Simulation summary

r2SCAN predicts that an H atom (of a hydroxyl; nearest O at 0.974 and 1.85 Å; its O has Zn at 1.96 Å (which has 4 O), Zn at 1.96 Å (5 O)) at interstitial H (charge -1; as a hydroxyl; nearest metals Zn at 2.4 Å, Zn at 2.4 Å, Zn at 2.6 Å, Zn at 2.7 Å and In at 2.7 Å) in amorphous InGaZnO_x (In/Ga/Zn molar ratio 1/3/6) (remark: such values missed their lab check, which had only other elements; a learned potential made the glass; it may ionize in a larger cell; metals trap two of the electrons, and in HSE06 such forms are almost never as stable as charge +1) has a nuclear quadrupole coupling constant C_Q of ²H of 0.262 MHz and a η (EFG) of 0.04.
transition-state theory on optB88-vdW//r²SCAN+rVV10 (no better than guessing on published processes) predicts that the initial uptake of (cyclopentadienyl)tris(dimethylamido)hafnium after the inhibitor acetic acid (100 Pa; a full layer wherever it stays) on bare W(110) versus amorphous SiO2 with 4.1 OH per nm² (precursor at 10 Pa) (remark: r2SCAN+rVV10 missed its lab check on sticking probabilities; first steps on ideal surfaces, not a film's selectivity; one patch of a glass that a learned potential made; the slab has a lower form; this approach missed its lab check on selectivity; uptake on SiO2 may be too low; uptake on W(110) is rough) has a log10 of the ratio of the uptake rate on W(110) to that on SiO2 at 150 °C of -47.1.
r2SCAN predicts that interstitial H in amorphous In-Ga-Zn oxide (In:Ga:Zn = 1:4:1) (174-atom sample no. 6, Fermi level at the conduction band minimum, against ½H2) (remark: a learned potential made the glass; not checked against measurements; includes a lasting rearrangement of the glass) has a formation energy of a hydroxyl with two nearby trapped electrons at the most stable site in charge state -1 of -0.19 eV.
LAK on r²SCAN geometries gives a Ga atom (bonded to 5 O at 1.83 to 2.18 Å) in amorphous InGaZnO4 (cooled at 3 K/ps) (defect-free, quenched sample 5) (remark: such values missed their lab check; a learned potential made the glass) a gallium-71 quadrupolar coupling C_Q of 12.5 MHz.
transition-state theory on rev-vdW-DF2//r²SCAN+rVV10 gives MoO2Cl2 adsorbed on a full inhibitor layer of acetylacetone (enol) (bound by Hacac → C5H7O2* + ½ H2; 2.4 per nm²) on pristine Pt(111) (1.67 nm² periodic slab model) (remark: not checked against measurements; with estimated vibrations) a log10[k_des,mol (s⁻¹)] at 250 °C of 12.2.
scalar-relativistic ωB97M-V predicts that an isolated system of one neutral arsenic atom and one neutral rubidium atom (lowest electronic state found, relative to the separated-atom limit) (remark: not checked against measurements) has an E_int at R = 0.3 Å of 7879.1 eV, an E_int at R = 0.35 Å of 5306.8 eV, an E_int at R = 0.4 Å of 3704.2 eV, an E_int at R = 0.45 Å of 2639.9 eV, an E_int at R = 0.5 Å of 1944.2 eV and an E_int at R = 0.6 Å of 1094.6 eV.
HSE06 predicts that Cu_{Ti} in anatase TiO2 (lowest-energy configuration for each charge state) (remark: the supercell may bias an open shell's anisotropy; not checked against measurements) has a dΔE_f/dε for (001) in-plane biaxial strain (positive in tension), q = -1, ε_F = 0 at the VBM of -65 meV/% and a slope of defect formation energy vs. tensile strain, uniaxial stress along [100], charge -1, Fermi level at the valence band edge of -26 meV/%.
r2SCAN gives fcc Ir Σ9 (114)[1-10] symmetrical tilt grain boundary with F impurity (one Ir atom replaced by solute per 1.25 nm² of GB, 0.2 Å from the boundary plane) (remark: this method missed its lab check) a solute binding energy relative to a substitutional site in bulk Ir, negative if bound of -1.41 eV.
PBE0-D3(BJ) on r²SCAN+rVV10 geometries gives one H2 molecule in Si27C18O45H54 supercell representing low-k OSG (SiCOH) with 2 terminal methyls per 3 Si (in the limiting constriction of one cell, whose centre lies 2.01 Å from the nearest atom of the undistorted network, shortest contact 2.38 Å for H···H) (remark: not checked against measurements; the glass is a bond-switching model; the top is approximate, as no saddle converged) an activation energy for permeation, from the gas phase to the top of the easiest path through the glass of -0.02 eV and an energy barrier for diffusion along the easiest path through the glass (highest point minus lowest-energy site) of 0.09 eV.
TASK gives Sn substituting for Zn, with H added, near the a-Al2O3/a-InGaZn4O7 interface (depth in a-InGaZn4O7 = 2.3 Å, relative to interface 1) (remark: one site in one model; a metastable level in HSE06; the glass itself may hold the carrier; the same calculation in HSE06 missed its lab check) a (+2/+1) charge transition level above the a-InGaZn4O7 VBM of 1.43 eV.
PBE0-D3(BJ)//ωB97X-D3(BJ) predicts that the Mo(CO)(N2) + CO dissociation channel of the isolated Mo(CO)2(N2) molecule (remark: not checked against measurements; a ground state's spin is unsure) has a dissociation energy at 0 K of 2.36 eV.
ωB97M-V/SMD//B3LYP-D4 predicts that the wet-etch step in which aqueous H2F3⁻ breaks the Si-O bond of the SiO2 cluster model Si(OSiH3)3-OH (1 M etchant, 3 more waters treated explicitly, associative channel) (remark: this method missed its lab check) has a largest free energy barrier at 25 °C measured from the reactants or any preceding minimum of 48.4 kJ/mol, a log₁₀(k_TST/s⁻¹) per bond (25 °C, [etchant] = 1 M) of 4.3 and a decimal logarithm of the second-order Eyring rate coefficient per bond in dm³ mol⁻¹ s⁻¹ at 25 °C and infinite dilution of 4.3.
scalar-relativistic r²SCAN gives an isolated pair of neutral K and Os atoms (lowest electronic state found, the interaction energy over the bare nuclei's repulsion) (remark: not checked against measurements) a Coulomb screening function at an internuclear distance of 0.7 Å of 0.0211, a Coulomb screening function at an internuclear distance of 0.8 Å of 0.0144 and a Coulomb screening function at an internuclear distance of 0.9 Å of 0.00980.
rev-vdW-DF2 predicts that a layer of adsorbed N(CH3)2 on Si/Ti-terminated C54-phase TiSi2(131) (lattice parameters a < b < c) (periodic surface cell of 1.11 square nanometres) (remark: the surface itself rearranges; a forced packing, past saturation) has a work function Φ at 7.2 nm⁻² of 3.02 eV and a mean Bader charge per adsorbate at 7.2 per nm² of -0.67 e.
HSE06 on r²SCAN geometries gives an O atom (bonded to 4 Zn; 2.90 Å from the defect) at an O vacancy (charge 0; the missing O was bonded to 1 In and 3 Zn; nearest metals Zn at 1.6 Å, Zn at 1.7 Å, In at 2.2 Å, Zn at 2.6 Å and Zn at 3.1 Å) in amorphous In-Zn-O with In:Zn = 1:5 (remark: such values missed their lab check; a learned potential made the glass) a ¹⁷O quadrupole coupling C_Q (eQV_zz/h) of -2.08 MHz.
ωB97M-V/SMD//B3LYP-D4 gives acid hydrolysis of the Si–N bond in the silicon nitride cluster model Si(NH2)2F-NHSiH3 by H3O⁺ in aqueous solution (4 additional explicit water molecules, 1 M etchant, associative pathway, not the lowest path found) (remark: this method missed its lab check; a structure keeps a stray imaginary mode; ωB97M-V's Si-N barriers are far below those from measured etch rates) a largest free energy barrier at 25 °C measured from the reactants or any preceding minimum of 37.6 kJ/mol.
r2SCAN predicts that N_{Si} in zinc blende SiGe in F-43m, cubic (ordered alloy, ground-state structure in each charge state) (remark: not checked against measurements) has a relaxation volume of the defect with charge 0 of -19.9 Å^3, a slope of the defect formation energy versus biaxial strain in the (001) plane (tensile positive) for charge state 0 of 136 meV/% and a formation energy change per unit tensile strain under [110] uniaxial stress, defect charge 0 of 66 meV/%.
B2GP-PLYP-D3(BJ)//ωB97X-D3(BJ) gives the gas-phase dissociation Si(CH2Ph)Cl3 → Si(CH2Ph)Cl2 + Cl (remark: not checked against measurements) a dissociation energy at 0 K of 4.72 eV.
one-shot HSE06 on r²SCAN+rVV10 orbitals and geometries predicts that a free-standing (101) film of 5 cation layers cut from tetragonal (P42/nmc) Hf0.5Zr0.5O2 (indexed on a 3.6 × 3.6 × 5.2 Å cell, Hf and Zr in alternate planes, with 6 H2O taken up on each face per 45 Å² cell) (remark: not checked against measurements) has a formation energy relative to monoclinic P21/c bulk and gas-phase H2O at 0 K of -40.9 meV per cation and a relative energy of the parent bulk polymorph, referenced to bulk monoclinic P21/c of 125.9 meV per cation.
r²SCAN+rVV10 predicts that the reaction N-H* + HfCp(NMe2)3 → N-Hf(C5H5)(NMe2)2* + HNMe2 (HfCp(NMe2)3 = (cyclopentadienyl)tris(dimethylamido)hafnium) on amorphous Si2N2O with 1.7 NH2, 3.4 OH and 3.4 NH per nm² (1.18 nm² cell) (remark: one patch of a glass that a learned potential made; the slab has a lower form) has a Bader charge of the reacting H atom at the transition state of 0.48 e and a Bader charge of the reacting Hf atom at the transition state of 2.39 e.
LAK ΔSCF on r²SCAN geometries predicts that an O atom (neighbours In at 2.05 Å (which has 5 O), In at 2.10 Å (6 O), In at 2.12 Å (6 O)) in amorphous In-Ga-Zn oxide (In:Ga:Zn = 5:1:3) (defect-free, quenched sample 3) (remark: not checked against measurements; a learned potential made the glass) has an O 1s binding energy relative to the average for oxygen in the defect-free film of -0.54 eV.
r²SCAN + Boltzmann transport with a constant mean free path predicts that Lu4C7 in P2_1/c, monoclinic (r2SCAN-optimized geometry with lattice parameters a < c < b) (remark: not checked against measurements; its Fermi surface is small, so slight doping could change this greatly; it has a gap, or nearly one, in some functional, so may be no metal) has a transverse ordinary magnetoresistance Δρ/ρ_0 (three-axis mean, B × mean free path = 100 T·nm) of 2.1 %, a transverse ordinary magnetoresistance Δρ/ρ_0 (three-axis mean, B × mean free path = 1000 T·nm) of 130 %, an orbital LMR at B × MFP = 100 T nm (mean of three axes) of 0.33 % and an orbital LMR at B × MFP = 1000 T nm (mean of three axes) of 2.4 %.
r²SCAN+rVV10//rev-vdW-DF2 predicts that the surface reaction Co(CH3)Cl(ads) + H(ads) → CoCl(ads) + CH4(ads) on Co(0001) (remark: this method puts whole depositions too far uphill) has a reaction energy with each species adsorbed separately of 0.18 eV.
HISS + one-dimensional multiphonon theory with HSE06 coupling predicts that Ag_{Ga} in wurtzite GaN (net magnetization 2 μB (q = 0), 1 μB (q = -1)) (remark: from an extrapolated curve; other routes probably dominate; such values missed their lab check badly, and real capture can be far faster) has a direct non-radiative multiphonon capture cross-section for holes at 300 K, defect initially in charge state -1 of 2.1e-18 cm².